Computed values

HSE predicts that Cr on Li's site in LiH (Fm-3m) has a (4+/5+) CTL above the VBM of 0.04 eV, a (4+/5+) CTL below the CBM of 3.93 eV, a (2+/4+) CTL above the VBM of 0.13 eV, a (2+/4+) CTL below the CBM of 3.84 eV, a (+/2+) CTL above the VBM of 2.25 eV and a (+/2+) CTL below the CBM of 1.72 eV. DD-RSH-CAM gives the Cuᵢ defect in α-beryllium iodide a (-/+) CTL above the VBM of 3.99 eV and a (-/+) CTL below the CBM of 1.89 eV. r2SCAN with HSE06 band edges predicts that the Caᵢ defect in CaMgSi (calcium magnesium silicide) (No. 62) (remark: further charges may be stable) has a (+/2+) CTL above the VBM of 0.24 eV, a (+/2+) CTL below the CBM of 0.05 eV, a (0/+) CTL above the VBM of 0.28 eV and a (0/+) CTL below the CBM of 0.01 eV. r2SCAN+rVV10 with HSE06 band edges gives interstitial Tl in LiTlS (P4/nmm) (remark: further charges may be stable) a (-/+) CTL above the VBM of 1.28 eV and a (-/+) CTL below the CBM of 0.23 eV.